First-principles data

At the r2SCAN+D3(BJ) level, a substitutional Cl impurity at the Se site (Cl_Se) (site 2 of 3) in a sheet of Mo₂SSe₃ (1 in 18) (remark: doubtful) shows an E_vac − E_F of 4.26 eV.